Simulation summary

Compound	Symmetry	System	Method	Remark	Result
indium(III) phosphide (InP)	F-43m	ordered Si-for-P substitution (1 per 8 P sites), neutral In8P7Si cell of symmetry F-43m, in shear on (111) along [11-2], other stresses relaxed	RPBE	-	true shear stress (at 21% shear strain) 3.08 GPa; true shear stress (at 24.5% shear strain) 3.40 GPa; true shear stress (at 28% shear strain) 3.66 GPa; true shear stress (at 31.5% shear strain) 3.86 GPa; true shear stress (at 35% shear strain) 4.01 GPa; true shear stress (at 38.5% shear strain) 4.06 GPa
hexagonal molybdenum disilicide (MoSi2)	P6222	C40 structure, in shear on (0001) along [-12-10], other stresses relaxed	DFT-PBEsol	treated as a metal, though r2SCAN gives it a small gap	true shear stress (at 19.2% shear strain) 24.3 GPa; true shear stress (at 21% shear strain) 23.7 GPa
cubic nickel (Ni)	Fm-3m	in shear on (111) along [-1-12], other stresses relaxed	DFT (r2SCAN)	past the first instability in PBEsol	true shear stress (at 17.5% shear strain) 16.1 GPa; true shear stress (at 21% shear strain) 17.9 GPa; true shear stress (at 24.5% shear strain) 19.0 GPa; true shear stress (at 28% shear strain) 19.5 GPa; true shear stress (at 31.5% shear strain) 19.2 GPa; true shear stress (at 35% shear strain) 18.0 GPa
cubic boron arsenide (BAs)	F-43m	under a constant hydrostatic pressure of 8 GPa, in shear on (111) along [11-2], other stresses relaxed, stress and strain counted from the hydrostatic state	DFT (r2SCAN)	-	true shear stress (at 21% shear strain) 17.8 GPa; true shear stress (at 24.5% shear strain) 18.9 GPa; true shear stress (at 28% shear strain) 19.8 GPa; true shear stress (at 31.5% shear strain) 20.3 GPa; true shear stress (at 35% shear strain) 21.0 GPa; true shear stress (at 38.5% shear strain) 21.4 GPa
germanium (Ge)	Fd-3m	ordered Sn-for-Ge substitution (1 per 8 Ge sites), neutral Ge7Sn cell of symmetry P-43m, in shear on (111) along [11-2], other stresses relaxed	DFT-PBEsol	-	true shear stress (at 21% shear strain) 3.91 GPa; true shear stress (at 24.5% shear strain) 3.91 GPa; true shear stress (at 28% shear strain) 3.86 GPa; true shear stress (at 31.5% shear strain) 3.62 GPa
tetragonal niobium trialuminide (NbAl3)	I4/mmm	D022 structure, in shear on (110) along [1-10], other stresses relaxed	DFT-PBEsol	-	true shear stress (at 1.4% shear strain) 1.10 GPa; true shear stress (at 3.5% shear strain) 2.73 GPa; true shear stress (at 7% shear strain) 5.40 GPa; true shear stress (at 10.5% shear strain) 7.87 GPa; true shear stress (at 14% shear strain) 9.90 GPa; true shear stress (at 17.5% shear strain) 11.3 GPa